Computed values

| crystal | case | theory | remark | ¹⁷O QCC (C_Q) [MHz] |
|---|---|---|---|---|
| amorphous phase of InGaZnO$_4$ (270 K/ps quench) | O atom (bonded to 2 In, 1 Ga and 1 Zn; 3.01 Å from the defect) at an O vacancy (charge 0; the missing O was bonded to 1 In, 1 Ga and 2 Zn; nearest metals In at 1.6 Å, Zn at 1.8 Å, Ga at 2.3 Å, Zn at 2.8 Å and Ga at 3.4 Å) | HSE06 on r²SCAN geometries | such values missed their lab check; a learned potential made the glass | 2.84 |